Calculated properties

When a neutral Si vacancy (site 2 of 3) in ordered Ge₀.₃₇₅Si₀.₆₂₅ (C2/c, No. 15) (simulation box of 32 atoms) is calculated with DFT-PBEsol, the computed E_LUMO − E_HOMO is 0.000 eV.

We ran PET-OMat-S (machine-learned potential) on a P substitutional in trigonal Se (P3₁21, No. 152) (1 of 27 replaced) and found that its ΔE_sub is 0.5 eV.

We ran mBJ on ordered InP₀.₅Sb₀.₅ (Cm, No. 8) and found that its hole effective mass mh* harmonically averaged over directions is 0.089 m_0.

When the (110) surface of rock-salt SnTe (Fm-3m) (13.6 Å film) is calculated with DFT (LDA), the electron affinity is 4.2 eV. In the lab, SnTe (cubic, Fm-3m) shows an electron affinity of 4.5 eV (298 K).